Computed values

gas-phase reaction CH3CH2SH + cyclo[OSiH2OSiH2OSiH2] → CH3CH2SSiH2OSiH2OSiH2OH, second reactant: a molecular model of a siloxane ring of three Si; surface modeled: silica by PW6B95-D3(BJ)//ωB97X-D3(BJ) (remark: not checked against measurements) → enthalpic barrier at 298 K from infinitely separated reactants along the singlet reaction path 125.5 kJ/mol
[TiF2(H2O)4]²⁺ + F⁻ = [TiF3(H2O)3]⁺ + H2O in aqueous solution by ωB97M-V/C-PCM//B3LYP-D4 with no outer waters (remark: the same calculation in ωB97M-V/SMD missed its lab check) → log stability constant (log₁₀ K) at 25 °C 37.3
SrTiO3 perovskite, (110) film clamped to the lattice of SrNbO3, space group Cc, pseudocubic axes a ≤ b by r2SCAN+rVV10 (remark: not checked against measurements) → a 3.929 Å, unit-cell edge length b 3.929 Å, c-axis lattice constant 4.019 Å, unit-cell volume per formula unit (V/Z) 61.97 Å3, mean octahedron–anion–octahedron bond angle 169.9 °, maximum angular distortion of the unit cell from 90° 2.7 °
the gas-phase dissociation W(NtBu)(NMe2) → W(NtBu) + NMe2 by ωB97M-V//ωB97X-D3(BJ) (remark: not checked against measurements; a ground state's spin is unsure) → bond dissociation energy at 0 K 3.35 eV
4H-silicon carbide, nearest-neighbor Mg_Si–Vac_C pair, hk configuration, Si(h) and C(k) sites, total magnetic moment 1 μ_B for q = +1 and 0 μ_B for q = 0 by HSE06 (remark: such barriers missed their lab check, and real ones can be far lower) → ΔE_b for hole capture, q = 0 (classical, from potential energy curves along the configuration coordinate) 0.00 eV, Marcus activation energy for hole capture by the defect in charge state 0 0.00 eV
amorphous ternary oxide containing indium and zinc in a mole ratio of 2 to 1, H atom (neighbours In at 1.91 Å (which has 5 O), In at 1.92 Å (5 O); nearest O at 2.46 and 2.51 Å) at interstitial H (charge -1; as H on metal; nearest metals In at 1.9 Å, In at 1.9 Å, In at 3.0 Å, In at 3.1 Å and In at 3.4 Å) by LAK on r2SCAN geometries (remark: such values missed their lab check, which had only other elements; a learned potential made the glass; the structure isn't a minimum in HSE06; usually not the lowest form at this charge) → NQCC C_Q for ²H 0.038 MHz, electric-field-gradient (EFG) asymmetry η 0.61
SiO2/4H-SiC stack with (0001) and (000-1) interfaces (model 4), C atom (bonded to 4 Si at 1.83 to 1.91 Å; 2.7 Å from the defect's centre; 1.4 Å into the 4H-SiC from the interface at the Si face (0001) of 4H-SiC) at a C dangling bond (backed by three Si, a C adatom on the hollow site) (charge -1; 0.4 Å into the amorphous SiO2 from the interface at the Si face (0001) of 4H-SiC) in a stack by HSE06 (remark: one small model of the interface) → carbon partial atomic charge (IAO scheme, ground state) -1.13 e
bare Ru(0001), MoCl5 adsorbed on a full inhibitor layer of acetylacetone (enol) (bound by Hacac → C5H7O2* + ½ H2; 2.5 per nm²), 1.57 nm² cell, gas at 10 Pa by transition-state theory on r2SCAN+rVV10 (remark: not checked against measurements; it binds more strongly between the inhibitors; the adsorbed precursor is ionized, so this holds only at about one per cell; with estimated vibrations) → log10(equilibrium coverage) of the molecularly adsorbed species at 400 °C, as a fraction of sites and with reactions neglected 0.0
tantalum disilicide (#180), Ti_i defect by r²SCAN → q_Bader(Ti) 0.91 e, local magnetic moment on Ti 0.0 Bohr magnetons, relaxation volume 20.8 Å3, d_min(Ti-Si) 2.29 Å, d_min(Ti-Ta) 2.55 Å
an O vacancy near the interface of amorphous Al2O3 on amorphous InGa3Zn2O8, 2.3 Å into the amorphous InGa3Zn2O8 from interface 2, total charge 0, reaction: the O vacancy + H2 → 2 H on its cations by r2SCAN+rVV10 (remark: one path at one site in one model; not checked against measurements) → final-state energy on the reaction path, measured from the unreacted neutral site and isolated H2 -0.14 eV
product complex of the gas-phase reaction WCl5 + Si(OCH3)(OSiH3)3 → W(OSi(OSiH3)3)Cl4 + CH3Cl, doublet; second reactant: a molecular model of a methoxy group; surface modeled: silica by ωB97X-D3(BJ) → ΔS(298 K, 1 bar) relative to separated reactants -214.5 J/(mol K), Hirshfeld charge of the first reactant fragment 0.06 e, excess of spin-up over spin-down electrons on the first reactant's atoms 1.00
Ir(111)-(2×2)-O (θ = 1/4, fcc sites), N atom (in H4NSi3; bonded to 3 Si, and to Ir of the surface) of reacted trisilylamine (split into H4NSi3 (on Ir and O) and 5 × H (on Ir)), surface coverage 0.98 nm⁻² by r2SCAN+rVV10 (remark: other products may be lower) → smallest bond length d(N–Si) 1.79 Å, maximum bond distance r_max(N–Si) 1.81 Å, N–Ir(surf) bond length 2.19 Å, height above the topmost non-hydrogen atom of the adsorbate-free surface 0.9 Å
N dopant on the O site at the 180° (100) domain wall in orthorhombic Pca2_1 ZrO2, with the tetragonal pattern reversed and the polar layers in register, charge -1, defect at (0.25, 0.25, 0.25) of the non-polar parent's cell, 4-fold O site, one defect per 51 Å² of wall, wall moving with oxygen crossing the cation plane by LDA on r2SCAN+rVV10 geometries (remark: not checked against measurements) → total barrier to moving the same area of domain wall with no defect present 0.103 eV
wurtzite AlN (P63mc), P on N's site, charge +1, 1 unpaired electron by HSE06 → phosphorus–aluminum distance for the 3 closest aluminum neighbors 2.19 Å, force constant k of the P–Al stretch (3 nearest Al atoms) 12.5 eV/Å², P–Al distance (4th nearest Al atom) 2.39 Å, spring constant along the line from phosphorus to the 4th closest aluminum atom 4.7 eV/Å²
H atom transfer from adsorbed CHCHCHC to the Al-terminated Al3Ti(110) surface, leaving CHCHCC* by harmonic transition-state theory on rev-vdW-DF2 (remark: this method missed its lab check on barriers) → log10 of the forward rate constant in s⁻¹ at 200 °C 4.5, log10 of the forward rate constant in s⁻¹ at 300 °C 6.1, log10 of the forward rate constant in s⁻¹ at 400 °C 7.2, log10 k_b (s⁻¹ per site, unit coverages) at 300 °C 10.1
gas-phase ion-pair formation e⁻ + ZnCl(OMe) → ZnCl⁻ + OCH3⁺ (rearranged) + e⁻ by CCSD(T)//ωB97X-D3(BJ) (remark: not checked against measurements) → 0 K thermochemical threshold energy 8.67 eV
amorphous HfO2 surface bearing 6.7 OH groups per nm², reaction O-H* + MoOF4 → O-MoF4(OH)*, in-plane cell area 1.19 nm² by optB88-vdW//r2SCAN+rVV10 (remark: r2SCAN+rVV10 missed its lab check on barriers; a higher saddle may lie on the way; includes a rearrangement of the surface; one patch of a glass that a learned potential made; other bonds change too; the adsorbed molecule has a nearly broken bond; the saddle may be that of another motion) → activation barrier from the adsorbed state 1.34 eV
4-formula-unit SrTiO3 perovskite supercell with 1 Hf substituted for Ti, P1 phase, (001) film, biaxial strain of 0%, a ≤ b in pseudocubic notation by r2SCAN+rVV10 (remark: not checked against measurements; for one orientation of the dopants) → a 3.946 Å, unit-cell edge length b 3.946 Å, c-axis lattice constant 3.969 Å, unit-cell volume per formula unit (V/Z) 61.78 Å3, mean octahedron–anion–octahedron bond angle 167.8 °, maximum angular distortion of the unit cell from 90° 0.1 °
aqueous conversion of [Co(NCS)(H2O)5]⁺ (octahedral, quartet, ligand bound by 1 N) to [Co(NCS)(H2O)4]⁺ (trigonal bipyramidal, quartet, ligand bound by 1 N), balanced by liquid water; ligand, in any protonation state: thiocyanate by ωB97M-V/SMD//B3LYP-D4 with no outer waters (remark: not checked against measurements) → standard Gibbs energy change at 25 °C 17.5 kJ/mol
the aqueous conversion of [Ge(C6H5O7)(OH)2(H2O)]⁻ (octahedral, singlet, ligand bound by 1 alcohol O and 2 carboxyl O, protonated at carboxyl O) to [Ge(C6H6O7)(OH)3]⁻ (trigonal bipyramidal, singlet, ligand bound by 1 alcohol O and 1 carboxyl O, protonated at carboxyl O ×2), balanced by liquid water; ligand, in any protonation state: citrate by ωB97M-V/SMD//B3LYP-D4 with 12 explicit outer waters and a learned potential's vibrations (remark: not checked against measurements; unsure by about 10 kJ/mol) → standard Gibbs energy change at 25 °C 10.0 kJ/mol
amorphous In2O3, In atom (bonded to 6 O; 2.66 Å from the defect) at an O vacancy (charge +2; the missing O was bonded to 4 In; nearest metals In at 2.0 Å, In at 2.4 Å, In at 2.5 Å, In at 2.7 Å and In at 3.2 Å) by LAK on r2SCAN geometries (remark: such values missed their lab check, which had only other elements; a learned potential made the glass; includes a lasting rearrangement of the glass; the sign means little, as η is near 1) → ¹¹⁵In quadrupolar coupling constant C_Q -151 MHz
PF3⁻ formation from RuH(PF3)3 by gas-phase DEA with loss of neutral RuH(PF3)2 by ωB97M-V//ωB97X-D3(BJ) (remark: not checked against measurements) → 0 K thermochemical threshold energy 1.97 eV
a-SiO2 surface, OH coverage 4.1 nm⁻², etch step (*O)2SiF2 + HF(g) → (*O)SiF3 + *OH (HF breaking the Si-O back bond; once the site has reacted with 1 HF), starting geometry around one Si atom: Si-F bonds of 1.57 and 1.57 Å, Si-O bonds of 1.61 and 1.61 Å, in a cell of 1.45 nm² by r2SCAN+rVV10 (remark: one patch of a glass that a learned potential made; one site of one small amorphous model; the surface is metastable, as it has a lower form) → Bader charge of the reacting Si atom at the transition state 3.37 e, Bader charge of the reacting O atom at the transition state -1.58 e, Bader charge of the reacting F atom at the transition state -0.79 e, Bader charge of the reacting H atom at the transition state 0.68 e
bond cleavage in adsorbed SiCl3N(C(CH3)(NCH(CH3)2))(CH(CH3)2) yielding the adsorbates iPr-amd and SiCl3 on silicon-terminated CoSi2(111), iPr-amd: N,N'-diisopropylacetamidinate by RPBE//rev-vdW-DF2 (remark: not checked against measurements; a lower, chelated state may have been missed) → reaction energy with each species adsorbed separately -0.60 eV
Al(CH3)3* dissociation to Al(CH3)2* + CH3* on the Al termination of θ-CuAl2(001) at a precoverage of 5.5 Cl atoms nm⁻², slab cell with a surface area of 1.46 nm² by harmonic transition-state theory on rev-vdW-DF2 (remark: this method missed its lab check on clean surfaces' barriers; the surface itself rearranges; the layer rearranges into a higher form than its reference, and a lower one may exist; may be too fast, as any rise to the separated fragments isn't counted) → log10 of the forward rate constant in s⁻¹ at 200 °C 6.0, log10 of the forward rate constant in s⁻¹ at 300 °C 7.0, log10 of the forward rate constant in s⁻¹ at 400 °C 7.7, log10(reaction probability per collision from the gas) at 300 °C, site blocking by the layer ignored -4.3
free-standing hexagonal BN monolayer with one N atom replaced by Si by r2SCAN+rVV10 (remark: depends on the cell's size; a lower bound, as the guest's own compounds aren't counted; not checked against measurements) → formation energy at q = 0 under boron-rich conditions with diamond-cubic silicon as the Si source 5.11 eV, formation energy at q = 0 under nitrogen-rich conditions with diamond-cubic silicon as the Si source 7.80 eV
thermal ALD of Al3Sc on Al/Sc-terminated Al3Sc(111) from Sc(N(CH3)2)3, then Al(C2H5)3, doses: 10 Pa for 2 s then 100 Pa for 10 s, with 5 s purges by a mean-field microkinetic model on rev-vdW-DF2 (worse than guessing on published processes) (remark: this model missed its lab check; growth from the precursor alone may be false; the model has no sink for the precursor's carbon, so any that stays limits growth; saturation is unsure, as dense layers rebuild the surface; no growth of Al3Sc, with solid C favoured; that may be false, as this functional puts deposition too far uphill; not yet steady) → net growth per cycle (GPC) of Al at 300 °C 0.085 atoms/nm², net growth per cycle (GPC) of Sc at 300 °C 0.00 atoms/nm²
the reaction Ti(N(CH3)2)4(g) + 2 SiH3N(CH3)2(g) → TiSi2(s) + 6 CH3NCH2(g) + 6 H2(g) by RPBE//rev-vdW-DF2 (remark: this method missed its lab check, putting depositions too far uphill) → E_elec(products) − E_elec(reactants) 6.36 eV, reaction free energy at 200 °C with each gas at 1 bar -0.43 eV, reaction free energy at 300 °C with each gas at 1 bar -1.60 eV, reaction free energy at 400 °C with each gas at 1 bar -2.79 eV
amorphous In-Ga-Zn-O (In:Ga:Zn = 2:1:2), Zn atom (neighbours O at 1.94, 1.99 and 2.05 Å; H at 1.59 Å; nearest metal Zn at 3.02 Å; 1.59 Å from the defect) at interstitial H (charge -1; as H on metal; nearest metals Zn at 1.6 Å, Zn at 1.7 Å, Ga at 2.8 Å, Zn at 3.3 Å and Ga at 3.3 Å) by LAK on r2SCAN geometries (remark: such values missed their lab check; a learned potential made the glass; usually not the lowest form at this charge) → ⁶⁷Zn NQCC (C_Q) 19.3 MHz, electric-field-gradient (EFG) asymmetry η 0.63
isolated neutral Mn–Zn atom pair, lowest state found, E(AB) − E(A) − E(B) by scalar-relativistic ωB97M-V (remark: not checked against measurements) → pair interaction energy at an interatomic distance of 0.25 Å 8031.9 eV, pair interaction energy at an interatomic distance of 0.3 Å 5201.4 eV, pair interaction energy at an interatomic distance of 0.35 Å 3560.0 eV, pair interaction energy at an interatomic distance of 0.4 Å 2496.9 eV, pair interaction energy at an interatomic distance of 0.45 Å 1716.5 eV, pair interaction energy at an interatomic distance of 0.5 Å 1204.5 eV
TiCl4 adsorbed on bare GaAs(110), coverage 0.74 per nm², intact by ωB97M-V//r2SCAN+rVV10 (remark: the same calculation in r2SCAN+rVV10 missed its lab check) → E_slab+ads − E_slab − E_ads,free -0.94 eV
SO2(OH) + CF3 dissociation channel of the isolated CF3SO3H molecule, parent molecule: trifluoromethanesulfonic acid by B2GP-PLYP-D3(BJ)//ωB97X-D3(BJ) (remark: not checked against measurements) → bond dissociation energy at 0 K 2.76 eV